Computed values

rutile (titanium dioxide), (110) facet, d<sub>slab</sub> = 13.0 Å
functional: DFT-HSE06
electron affinity: 4.79 eV
expt.: TiO2 (rutile, P42/mnm): electron affinity 3.9 eV (approximate)

ThCr2Si2-type BaPd2As2 in I4/mmm, Sr substituting for Ba, 1 in 5
functional: DFT-r2SCAN
lattice constant a: 4.487 Å
lattice constant c: 10.42 Å
mean distance from the doped site to its 18 nearest neighbours: 3.466 Å
change in volume per atom: -1.412 %

HfZrTi<sub>2</sub>O<sub>8</sub> in P2, neutral Zr<sub>Ti</sub> (site 2 of 2), simulation box of 24 atoms
functional: rSCAN
theoretical widest gap near the Fermi level: 3.385 eV
theoretical gap between filled and empty levels: 3.385 eV

sodium bismuth fluoride in R-3m
functional: DFT (LDA)
volume: 14.0 Å³ per atom

HfTiC in R3m
functional: SevenNet-0 (machine-learned potential)
shear modulus (Hill average): 43.37 GPa
Young's modulus (Hill average): 116.8 GPa
elastic constant C11: 251.4 GPa
elastic constant C12: 91.43 GPa
elastic constant C13: 78.77 GPa
elastic constant C33: 163.8 GPa

Sc<sub>4</sub>AlN<sub>5</sub>(100) in C2/m, d<sub>slab</sub> = 13.5 Å
functional: DFT-r2SCAN
surface energy: 3.73 J/m²

titanium orthosilicate in Cmmm
functional: DFT-PBE
volume: 9.4 Å³ per atom

CoAgCuIn in P3m1
functional: MS2
remark: doubtful: it includes the strain energy of another functional's geometry
formation energy: 0.14 eV per atom